First-principles data

ZrTiTe3 [Cmc21] / r2SCAN+rVV10 / electrons per atom (filled shells, Te 5p) 4.4 / band centre from the Fermi level (filled shells, Te 5p) -3.11 eV
CrH2P3O10·2H2O [P2/c] / r2SCAN+U+rVV10 shifted to the HSE06 gap / refractive index at 589 nm (at 26° from c) 1.56 / refractive index at 589 nm (at 32° from a) 1.60 / refractive index at 589 nm (along b) 1.61
C5H4CdN10 [P-1] / r2SCAN+rVV10 / distance to the next valence band 0.03 eV
Mg3Pd7P4 [C2/m] / r2SCAN / plasma frequency 3.42 eV / rms Fermi velocity 4.03 ×10⁵ m/s / resistivity times mean free path 18.7 ×10⁻¹⁶ Ω m² / lowest plasma frequency 2.76 eV / highest plasma frequency 3.94 eV / resistivity times mean free path along best axis 13.9 ×10⁻¹⁶ Ω m²
Al2CoFeHf2Rh2 [P-4m2] / r2SCAN / field gradient Vzz (Co) 0.45 ×10²¹ V/m² / field gradient's asymmetry (Co) 0.00 / quadrupole coupling size (Co) 4.61 MHz / highest NQR line (Co) 0.989 MHz / field gradient Vzz (Al) 0.20 ×10²¹ V/m² / field gradient's asymmetry (Al) 0.91
Po3Rb3Si [C2/m] / r2SCAN+rVV10 / mean Bader basin volume (Rb) 31.7 Å³ / mean Bader basin volume (Si) 19.7 Å³ / mean Bader basin volume (Po) 60.2 Å³
CrRh2Zn [P4/mmm] / r2SCAN / field gradient Vzz (Cr) -1.50 ×10²¹ V/m² / field gradient's asymmetry (Cr) 0.56 / quadrupole coupling size (Cr) 5.42 MHz / highest NQR line (Cr) 2.85 MHz / field gradient Vzz (Rh) -2.44 ×10²¹ V/m² / field gradient's asymmetry (Rh) 0.52
C8H12F6N4O6S2Zn [P-1] / r2SCAN / r2SCAN gap without the coupling 5.09 eV
Ba2NbO6Rh [Fm-3m] / r2SCAN / mean Bader basin volume (Ba) 20.7 Å³ / mean Bader basin volume (Rh) 11.5 Å³ / mean Bader basin volume (Nb) 8.9 Å³ / mean Bader basin volume (O) 11.8 Å³
CuLa2Zn [Fm-3m] / r2SCAN / mean Bader charge (La) 1.18 e / mean Bader charge (Cu) -1.20 e / mean Bader charge (Zn) -1.15 e
PtSe4U [P2/m] / r2SCAN+rVV10 / largest spin moment within a sphere 1.70 μB
C9H15NO [P21] / r2SCAN + spin-orbit coupling / valence spin splitting 2 meV / conduction spin splitting 0.00 meV
ScTi5N4 [C2/m] / r2SCAN / field gradient Vzz (Sc) -2.52 ×10²¹ V/m² / field gradient's asymmetry (Sc) 0.21 / quadrupole coupling size (Sc) 13.4 MHz / highest NQR line (Sc) 2.85 MHz
La2Ni3ZnP4 [P-4m2] / r2SCAN / permittivity at 633 nm (ε1) 6.0 / permittivity at 633 nm (ε2) 17
AlNiRuV [F-43m] / r2SCAN / plasma frequency 2.09 eV / rms Fermi velocity 3.26 ×10⁵ m/s / resistivity times mean free path 44.2 ×10⁻¹⁶ Ω m² / spin polarisation of current 100 %
La3Sb2Y [Immm], 121Sb Mössbauer spectrum / r2SCAN+rVV10 / isomer shift against InSb (Sb) 1.52 mm/s / quadrupole coupling (Sb) 1.02 mm/s / field gradient Vzz (Sb) -2.32 ×10²¹ V/m² / field gradient's asymmetry (Sb) 0.02
LiErP4O12 [C2/c] / r2SCAN shifted to the HSE06 gap / refractive index at 589 nm (along b) 1.61 / refractive index at 589 nm (perpendicular to the bc plane) 1.61 / refractive index at 589 nm (along c) 1.63
DyNi2Ga3 [P6/mmm] / r2SCAN / formation energy -0.61 eV/atom
Ag3P7Sn [P21/m] / r2SCAN / electron mass (at 11° from the normal to the ab plane) 0.25 m_e / electron mass (along b) 0.44 m_e / electron mass (at 11° from a) 1.1 m_e
Sc4Pd2Pt [R-3m] / r2SCAN / electrons per atom (filled shells, Sc 3d) 1.8 / band centre from the Fermi level (filled shells, Sc 3d) -2.29 eV / electrons per atom (filled shells, Pd 4d) 9.3 / band centre from the Fermi level (filled shells, Pd 4d) -3.94 eV / electrons per atom (filled shells, Pt 5d) 9.0 / band centre from the Fermi level (filled shells, Pt 5d) -4.05 eV
AgH4Li3 [Pmn21] / r2SCAN / r2SCAN gap without the coupling 3.03 eV
F4FeRb2 [I4/mmm] / r2SCAN+U / nearest neighbours (Fe–F) 2.01 Å / nearest neighbours (Rb–F) 2.81 Å
Nb3Ta4Zn [P4/mmm] / r2SCAN / unscreened plasma energy of free electrons 5.75 eV / least unscreened plasma energy over polarisations 3.72 eV / lowest plasmon 20.46 eV / plasmonic quality −ε1/ε2 at 633 nm 0.32 / sunlight absorbed by an opaque piece 34 % / daylight through a 10 nm film 24 %
NiRh2Zn3 [P-3m1] / r2SCAN / width of hyperbolic range 0.00 eV / mean interband ε2 from 800 to 2500 nm 20